* bare buckled-dimer Si(100)-p(2×2) surface, band of the C-C stretch of CH bonded to two C and Hf (mixed with the bend of CH bonded to two C and Hf; the higher in wavenumber of 2 such; 2 modes per cell) at the reacting site after the step HfCp(NMe2)3 → Hf(C5H5)(NMe2)2* + NMe2*, 1.2 nm² cell: r²SCAN+rVV10 (remark: the product may have lower forms) lowest harmonic normal-mode frequency within the band 1383 cm⁻¹, maximum harmonic wavenumber among the band's modes 1391 cm⁻¹
* second saddle point on the aqueous OH⁻ cleavage path of the Si-Si bond of SiF3-SiH(SiH3)2 (cluster model of silicon), 3 further explicit waters, etchant at 1 mol/L, associative path; at this point: Si-Si breaks: ωB97M-V/SMD//B3LYP-D4 Si(central)–Si(leaving) Wiberg index 0.19, IAO atomic charge at the Si centre 2.03 e, IAO charge on the leaving Si -0.42 e
* the gas-phase addition RuOF4 + N2H4 → Ru(NH2NH)(OH)F4: ωB97M-V//ωB97X-D3(BJ) (remark: not checked against measurements; spin-contaminated) 298 K activation enthalpy for the singlet channel measured from the separated-reactant asymptote 7.1 kJ/mol
* reaction Si2H6* → 2 SiH3* on Ni/Si-terminated NiSi(111) precovered with 0.6 iPr-dad per nm², 1.54 nm² cell, iPr-dad: 1,4-diisopropyl-1,4-diazabutadiene: RPBE//rev-vdW-DF2 reverse barrier height, Eb,rev, from products at infinite separation on the surface 2.21 eV, apparent activation energy relative to the gas-phase reactant 1.02 eV
* 4H-carborundum, beryllium atom occupying a carbon lattice site, 4H polytype, charge +3, spin 1/2, on the quasi-cubic site of C, about C1 symmetry, nucleus: Si with 3 C at 1.84 to 1.93 Å and 1 Be at 2.37 Å, 3.15 Å from the atom with the most spin: hybrid DFT (HSE06) spin-up minus spin-down electron count in the atom's Voronoi cell 0.088 electrons, l = 0 projected spin population in the atom's PAW sphere 0.005 electrons, integrated p spin density inside the atomic PAW sphere 0.018 electrons, d contribution to the site's PAW-sphere spin magnetisation 0.007 electrons
* amorphous In-Ga-Zn oxide (In:Ga:Zn = 1:1:2), O atom (bonded to 2 Ga and 1 Zn; 2.51 Å from the defect) at an O vacancy with one H 2.4 Å away (charge -1; as H on metal; the missing O was bonded to 1 In, 1 Ga and 2 Zn; the metals nearest to the vacant site are Zn at 1.5 Å, Zn at 1.6 Å, In at 2.0 Å, Ga at 3.0 Å and Ga at 3.6 Å): DFT (r2SCAN) (remark: such values missed their lab check; a learned potential made the glass; it may ionize in a larger cell; metals trap two of the electrons, and in HSE06 such forms are almost never as stable as charge +1; includes a lasting rearrangement of the glass) C_Q(¹⁷O) 5.47 MHz, quadrupolar asymmetry parameter ηQ 0.24
* In-Zn-O in the amorphous phase (In:Zn at. ratio 5:1), O atom (bonded to 4 In; 3.54 Å from the defect) at an O vacancy (charge +2; the missing O was bonded to 4 In; nearest metals In at 2.4 Å, In at 2.4 Å, In at 2.6 Å, In at 2.7 Å and In at 3.6 Å): LAK on r²SCAN geometries (remark: such values missed their lab check; a learned potential made the glass) C_Q(¹⁷O) 2.26 MHz
* bare Ir(111) slab, N atom (in C8H24N4Ta; bonded to 2 C and Ta; one of 2 alike) of the adsorbed product of the step Ta(NMe2)5 → Ta(NMe2)4* + NMe2*, coverage 0.98 per nm²: PBEsol ΔSCF on r²SCAN+rVV10 geometries (remark: not checked against measurements; the product may have lower forms; a charge-transfer final state, so the main line may lie higher) core-level N 1s binding-energy shift (relative to N bonded to 2 C and Ta in gaseous Ta(NMe2)5, a mean over 5 such atoms, after adding the adsorbate-free surface's work function) 0.69 eV
* ZrO2(s) (space group P21/c), etch reaction ZrO2(s) + 4 Htfac(g) → Zr(tfac)4(g) + 2 H2O(g) (tfac = trifluoroacetylacetonate): HSE06-D3(BJ)//r²SCAN+rVV10 (remark: only r2SCAN+rVV10 has a lab check's verdict) overall reaction energy per atom removed 0.04 eV
* N-doped monoclinic Hf0.5Zr0.5O2 (P21/c) with N on 3.12% of anion sites and charge-compensating vacancies on 1.56% of O sites, clamped to the polar phase's (111) plane at 0% biaxial strain, in its own lowest orientation, one quasi-random Hf16Zr16O61N2 cell: DFT (PBEsol) (remark: not checked against measurements; the monoclinic phase is strongly distorted) smallest pseudocubic lattice constant 5.077 Å, second-longest pseudocubic lattice parameter 5.174 Å, largest of the three pseudocubic cell lengths 5.385 Å
* tetragonal tantalum monoarsenide (space group I41md, tetragonal), self-supporting film (orientation (001), thickness 1.17 nm), 8 atomic layers, unlike faces with the top one Ta-terminated, with 8.4 H atoms/nm² adsorbed in an ordered layer on the top face, 300 K, current along the less conductive in-plane <100> axis, by projection on atomic spheres: DFT (r2SCAN) G_layer/G_total (ballistic, layer 6 from the top, As) 2.8 %, G_layer/G_total (ballistic, layer 7 from the top, Ta) 11.9 %, G_layer/G_total (ballistic, layer 8 from the top, As) 11.2 %
* cubic Y2O3 (space group Ia-3), Al on Y's site next to Si on Y's site, charge 0, spin 1/2, on the Y site with 6 O at a mean 2.28 Å and the Y site with 6 O at a mean 2.28 Å, about C1 symmetry, nucleus: O with 4 Y at 2.22 to 2.37 Å, 2.37 Å from the atom with the most spin: DD-PBE0 on HSE06 geometries (remark: this charge is never the stable one) ¹⁷O isotropic hyperfine coupling constant -17.1 MHz, ¹⁷O anisotropic HFCC A_aniso (A∥ = A_iso + 2A_aniso) -3.08 MHz, nuclear quadrupole coupling constant of ¹⁷O -0.96 MHz, spin-up minus spin-down electron count in the atom's Voronoi cell 0.060 electrons
* orthorhombic calcium monosilicide (space group Cmcm, orthorhombic), vacant calcium site paired with nitrogen at an interstitial site: DFT (r2SCAN) Ω_rel (supercell size: 192 sites) 5.5 Å^3, nearest defect atom–Si distance 1.70 Å, distance from the N defect atom to the center of the vacant site 3.79 Å, Bader charge on the N point-defect atom -2.12 e
* amorphous phase of CaMgSi2O6, one N2 molecule, at one cell's lowest site, centred 2.45 Å from the nearest atom of the undisturbed glass, closest contact N to O 2.63 Å: rev-vdW-DF2 on r²SCAN+rVV10 geometries (remark: not checked against measurements; a learned potential made the glass) gas insertion energy E_ins (w.r.t. the free gas, negative for binding) 0.25 eV
* baddeleyite-type hafnium(IV) oxide, osmium atom occupying a hafnium lattice site, charge +1, spin 3/2, about C1 symmetry, nucleus: Hf with 7 O at 2.04 to 2.21 Å, 3.19 Å from the atom with the most spin: r²SCAN on HSE06 geometries (remark: hardly checked against measurements for such a metal; the isotropic part lacks core polarization) Hf-177 isotropic HFCC 10.5 MHz, dipolar ¹⁷⁷Hf hyperfine coupling constant T (A∥ = a_iso + 2T) 0.68 MHz
* the reaction WOF4* → WOF3* + F* on Si-terminated tetragonal WSi2(112) precovered with 6.4 Cl per nm², 1.24 nm² cell: harmonic transition-state theory on optB88-vdW//rev-vdW-DF2 (remark: the same calculation in rev-vdW-DF2 missed its lab check on clean surfaces' barriers; the layer has a lower arrangement that the search missed; the surface itself rearranges; may include a further rebuilding of the surface; may be too fast, as any rise to the separated fragments isn't counted) log10 of the reactive uptake coefficient at 300 °C, excluding site blocking by the layer -5.4
* cubic tantalum(III) nitride (space group Fm-3m, cubic), unsupported nanowire of diameter 0.59 nm with its axis along [110], made, 8 atoms per repeat, as Ta4N4: PBEsol on rescaled r²SCAN geometries (remark: not checked against measurements) energy per atom relative to the bulk crystal at 0 K 1.021 eV atom⁻¹, effective surface energy γ_eff at 0 K (excess energy per nominal area) 2.29 J m-2
* β-Si3N4(0001) terminated with 6.0 NH2/nm² and 6.0 NH/nm², etch step (*N)2SiF2 + HF(g) → (*N)SiF3 + *NH (HF breaking the Si-N back bond; once the site has reacted with 1 HF; the site also has a dative bond to *NH2), 1.50 nm² cell: rev-vdW-DF2//r²SCAN+rVV10 (remark: not checked against measurements) E_ads before reaction (negative = bound) -0.85 eV, reaction energy from the separated reactants to the product -0.86 eV
* amorphous Ga-Zn oxide (Ga:Zn = 1:5), Zn atom (bonded to 4 O at 1.94 to 2.07 Å) (the higher in coupling of 2 such), defect-free, quenched sample 4: LAK on r²SCAN geometries (remark: such values missed their lab check; a learned potential made the glass) ⁶⁷Zn C_Q 23.9 MHz
* α-cristobalite SiO2(101) with 4.9 single silanols per nm², C atom (in C7H9O3Ru; bonded to 2 H and 2 C) of the adsorbed product of the step O-Ru(EtCp)* + O3 → O-Ru(EtCpO3)* (earlier: Ru(EtCp)(dmpd) binds at O-H and loses dmpd as Hdmpd; dmpd = 2,4-dimethylpentadienyl), coverage 0.61 per nm²: r²SCAN on r²SCAN+rVV10 geometries (remark: the product may have lower forms) Q_Bader of C (ground state) 0.06 e, final-state partial charge on C from Bader analysis, including the charge of the core hole -1.09 e, ΔN_Bader of the adsorbate (core-hole state minus ground state, overestimates charge transfer) 0.12
* molybdenite (moly disulfide) (space group P63/mmc, hexagonal), titanium atom occupying a molybdenum lattice site, net spin 0 μB at charge 0 and 1 μB at charge -1: DD-r²SCAN (remark: such values missed their lab check) emission linewidth at 0 K for electron capture by the 0 charge state 0.04 eV, PL FWHM (0 K, hole capture, initial charge -1) 0.03 eV
* the reaction SiH3Cl* → SiH2Cl* + H* on Ru/Si-terminated CsCl-type RuSi(110) precovered with 7.2 Cl per nm², 0.97 nm² cell: RPBE//rev-vdW-DF2 (remark: not checked against measurements; the layer rearranges into a higher form than its reference, and a lower one may exist) surface reaction energy ΔE, each adsorbate in its own cell -0.16 eV
* normal spinel magnesium aluminium oxide, rhodium atom occupying a magnesium lattice site: hybrid DFT (HSE06) (remark: a further charge may be stable) highest stable charge state 3 e, q_min (lowest stable charge state) -3 e
* additional Au atom in organosilicate glass (SiCOH) with a 25% fraction of CH2 bridging groups, charge +3, Fermi level at mid-gap, mean over cells' lowest sites: PBEsol on r²SCAN geometries (remark: not checked against measurements; the glass is a bond-switching model) solution energy relative to bulk Au 9.54 eV, E_sol (ref. free Au atom) 5.80 eV